First-principles data

[r²SCAN] monoclinic HgPb2O2Cl2 in C2/m, monoclinic, (110) facet, 7.3 Å film: ⟨dNN⟩ = 2.308 Å, z_max − z_min of the slab's atomic positions = 8.228 Å, shortest interatomic distance d_min = 2.008 Å
[r²SCAN+rVV10] orthorhombic MnGeN2: max. atomic spin moment ms = 4.043 Bohr magnetons; vs lab value: ordered moment = 3.5 μB (for Mn, 298 K)
[HSE] rhombohedral ZnPt2Sc4 in R-3m, rhombohedral, substitutional magnesium impurity at the scandium site (Mg_{Sc}) (11-fold site), 1 in 16: substitution energy E_sub = 0.29 eV
[BEEF-vdW] monoclinic AlGaMg3N4 in Cc, monoclinic, neutral gallium vacancy (V_{Ga}), 36-atom cell, from the pure elements (remark: doubtful: it includes the strain energy of another functional's geometry): formation energy E_f = 4.48 eV
[PBEsol+D3(BJ)] CsGaCl3 in P-1, (010) surface, 19.9 Å film: ionization energy = 5.90 eV
[r²SCAN] TlCuBiCl6 in C2, neutral Cl interstitial, 27-atom cell: cell spin magnetic moment = 2 Bohr magnetons, max. atomic spin moment ms = 0.575 Bohr magnetons
[WC] orthorhombic SnPbS2 in Pmmn, orthorhombic, (010) facet, 5.8 Å film: electron affinity (EA) = 3.06 eV
[r²SCAN-L] orthorhombic Al5NiPdCa in Imm2, orthorhombic, neutral nickel vacancy (V_{Ni}), 32-atom cell, from the pure elements (remark: doubtful: it includes the strain energy of another functional's geometry): formation energy E_f = 1.93 eV
[r²SCAN+SOC] BaSr2Pd in Cmcm, Ca substituting for Sr, 1 in 12 (remark: doubtful: it includes the strain energy of another functional's geometry): substitution energy E_sub = -0.04 eV
[PBEsol+D3(BJ)] monoclinic BiBO3 in P21/c, monoclinic, (001) facet, 7.9 Å film: calculated minimum direct energy gap = 3.490 eV
[r²SCAN+SOC] tetragonal GaPt6Ti in P4/mmm, tetragonal, neutral nitrogen interstitial (N_{i}), 32-atom cell: DOS near EF (about ±0.4 eV) = 0.477 states/eV per atom
[GGA-PBEsol] trigonal In3P2Sb in P3m1, trigonal, neutral phosphorus-on-antimony antisite defect (P_{Sb}) (site 1 of 2), 48-atom cell, from the pure elements: formation energy E_f = -0.45 eV
[r²SCAN] Mo5WFe2S8 in P1: volume = 17.0 Å3/atom
[GGA-PBEsol] trigonal RhK2F6 in P-3m1, trigonal: volume = 14.5 Å3/atom
[rMS-RPBEl] trigonal Hg3S2Se in P3m1, trigonal, (11-20) facet, 6.3 Å film: ionization energy = 5.36 eV
[MN15-L] tetragonal Pd5ScSb in P4/mmm, tetragonal, neutral scandium-on-antimony antisite defect (Sc_{Sb}), 28-atom cell: DOS near EF (about ±0.4 eV) = 0.245 states/eV per atom